L12 AuPd3; GGA-PBE; unit cell dimension a 3.995 Å; crystal density 13.45 g/cc; mean NN distance 2.825 Å; shortest bond length from Pd to its first coordination sphere 2.825 Å; distance from palladium to the furthest atom in its first coordination sphere 2.825 Å